First-principles data

Formula & Case & Functional & Te–O bond distance to the ligand [angstrom] & Smallest Te–O bond length to a hydroxido ligand [angstrom] & d$_{max}$(Te–OH) [angstrom] \\
\hline
[Te(HO$_{2}$)(OH)$_{3}$](aq) & seesaw, singlet, ligand bound by 1 O, protonated at O; ligand, in any protonation state: peroxide & B3LYP-D4/C-PCM with no outer waters & 2.123 & 1.970 & 2.044 \\